Al₂Mo [No. 63] was studied in PBEsol, where its lowest zone-center optical phonon frequency (negative if imaginary) equals 159.4 cm^-1.